Computed values

Task: estimate the LDA result for Co-site Cu (CuCo) (next to 6 Co and 6 Pd) in Co2Pd3Ni2 [#160] (25% Cu doping).
Answer: density of states within about 0.4 eV of the Fermi energy 1.248 states/eV per atom, spin polarisation of the electronic states near the Fermi level -54.01 %, total spin moment per cell 9.43 μB and largest local spin magnetic moment μ_spin 1.859 μB

Q: What does GGA-PBEsol give for Mg3NiIn3Ge2 [#157]?
A: The density of states within about 0.4 eV of the Fermi energy is 0.341 states/eV per atom.

Q: What does BEEF-vdW give for Ta4InSnC2 [#38]?
A: The density of states within about 0.4 eV of the Fermi energy is 0.460 states/eV per atom.

Q: What does HSE06 give for neutral N in an interstitial position (N_i) in Zr4TiC5 [#166] (supercell size: 30 atoms)?
A: The density of states within about 0.4 eV of the Fermi energy is 0.123 states/eV per atom.

Q: What does HISS give for dizirconium silicide [#140]?
A: The density of states within about 0.4 eV of the Fermi energy is 0.347 states/eV per atom.

Q: What does r²SCAN give for Ba2Zn4Ga3Ge [#21]?
A: The density of states within about 0.4 eV of the Fermi energy is 0.421 states/eV per atom.

Task: estimate the r²SCAN result for neutral antisite Co on the Au sublattice (CoAu) in Sc5Co2Au [#69] (supercell size: 32 atoms).
Answer: density of states within about 0.4 eV of the Fermi energy 0.923 states/eV per atom

Task: estimate the rSCAN result for A15 Cr3Ge.
Answer: density of states within about 0.4 eV of the Fermi energy 0.731 states/eV per atom

Q: What does GGA-PBEsol give for Hf3TiCr2Ir2 [#107]?
A: The density of states within about 0.4 eV of the Fermi energy is 0.824 states/eV per atom, the spin polarisation of the electronic states near the Fermi level is -24.78 %, the G_H is 74.97 GPa, the Young's modulus (Voigt–Reuss–Hill average) is 198.1 GPa, the largest local spin magnetic moment μ_spin is 0.856 μB and the alloy formation enthalpy from the P4/mmm parent compounds Hf2CrIr and Ti2CrIr is 26.18 meV/atom.

Q: What does optPBE-vdW give for YNi2Zn4 [#136]?
A: The density of states within about 0.4 eV of the Fermi energy is 0.437 states/eV per atom.

Task: estimate the HSE06 result for Bi-site Sb (SbBi) in NiBi2 [#205] (1 in every 16 substituted).
Answer: density of states within about 0.4 eV of the Fermi energy 0.365 states/eV per atom

Task: estimate the GGA-PBEsol result for neutral C in an interstitial position (C_i) in Ba6AgN [#148] (supercell size: 32 atoms).
Answer: density of states within about 0.4 eV of the Fermi energy 1.129 states/eV per atom

Task: estimate the r²SCAN result for neutral antisite Co on the Fe sublattice (CoFe) in FeCo2Ga [#123] (supercell size: 32 atoms).
Answer: density of states within about 0.4 eV of the Fermi energy 0.511 states/eV per atom, spin polarisation of the electronic states near the Fermi level -26.89 %, total spin moment per cell 41.47 μB and largest local spin magnetic moment μ_spin 3.015 μB

Q: What does SCAN give for In-site Na (NaIn) in damiaoite (PtIn2) (1 in every 16 substituted)?
A: The density of states within about 0.4 eV of the Fermi energy is 0.376 states/eV per atom.

Task: estimate the LDA result for a neutral La vacancy (VLa) (site 1 of 2) in La6NSe3S2 [#12] (supercell size: 36 atoms).
Answer: density of states within about 0.4 eV of the Fermi energy 0.375 states/eV per atom

Task: estimate the HSE06 result for YNi11Si [#12].
Answer: density of states within about 0.4 eV of the Fermi energy 0.281 states/eV per atom, spin polarisation of the electronic states near the Fermi level -4.71 % and largest local spin magnetic moment μ_spin 1.026 μB